Computed values

1. CaC4Se4 (I4_1/amd): r²SCAN (remark: doubtful) hole effective mass (harmonic mean over directions) 1.289 m₀
2. Al2MgSe4 (P-42m): r²SCAN (remark: doubtful) hole effective mass (harmonic mean over directions) 0.886 m₀
3. Au2MgSe4 (I4_1/a): r2SCAN+D3(BJ) hole effective mass (harmonic mean over directions) 0.815 m₀
4. BaSiSe3 (C2/m): MS-PBEl (remark: doubtful) hole effective mass (harmonic mean over directions) 1.241 m₀
5. La2MgSiO6 (R-3): r2SCAN+D3(BJ) hole effective mass (harmonic mean over directions) 1.784 m₀
6. TlS3Cl (R3m): LDA hole effective mass (harmonic mean over directions) 2.157 m₀
7. AlGa3P2Sb2 (Pmm2): r2SCAN+rVV10 hole effective mass (harmonic mean over directions) 0.166 m₀
8. Ti3HfN4Br4 (Pm): r2SCAN+D3(BJ) hole effective mass (harmonic mean over directions) 1.194 m₀, highest phonon frequency at q = 0 for the cell used in the calculation 724.9 1/cm, enthalpy of mixing ΔH_mix from the R-3m end members TiNBr and HfNBr 13.50 meV per atom
9. Hf3Si3N8 (R-3m): GGA-PBEsol hole effective mass (harmonic mean over directions) 0.661 m₀, arithmetic mean of the Voigt and Reuss shear moduli 95.79 GPa, VRH Young's modulus 253.6 GPa, second-order elastic constant C11 365.8 GPa, second-order elastic constant C12 174.9 GPa
10. VMg4O5 (I4/m): GGA-PBEsol (remark: not the ground state; doubtful) hole effective mass (harmonic mean over directions) 2.513 m₀
11. InYSe2S (Cc): r²SCAN hole effective mass (harmonic mean over directions) 0.558 m₀, highest phonon frequency at q = 0 for the cell used in the calculation 306.2 1/cm, enthalpy of mixing ΔH_mix from the R3c end members YInSe3 and YInS3 1.494 meV per atom
12. CdPb2SSe2 (Imm2): HSE06 (remark: doubtful) hole effective mass (harmonic mean over directions) 0.298 m₀